Simulation summary

[the study of a defect (r2SCAN, against HSE06's band edges, with one trapped carrier's self-interaction removed)] GaAl3O6 [R-3], interstitial Mg: ΔHf of the defect at EF = E_VBM + Eg/2 in its most favorable growth limit = 3.50 eV, midgap interstitial formation energy E_form relative to the elemental phase = 0.47 eV
[r2SCAN, against HSE06's band edges] orthorhombic CaZrO3 [Pnma], Al interstitial defect (Al_i): deepest defect transition level, from the nearer of the VBM and CBM = 0.59 eV
[DFT (r2SCAN)] monoclinic Al1 Rb6 Sb3 [P2_1/m]: electronic dielectric permittivity εel (r2SCAN meta-GGA) = 6.10
[r2SCAN+U] tetragonal Ca1 Mg7 Ni16 O32 [I-42m]: density = 4.86 g/cm3, E_hull (compound itself excluded from the hull) = 48 meV atom⁻¹